DFT results

- MnSb2Sc3Zr3 (P-62m): r2SCAN meta-GGA nearest neighbours (Sc–Mn) 2.69 Å, nearest neighbours (Sc–Sb) 2.96 Å, nearest neighbours (Zr–Mn) 3.04 Å
- BaK2NpS4 (P2/m): r2SCAN+rVV10 electron mass (along b) 4.7 m_e, electron mass (at 2° from a) 11 m_e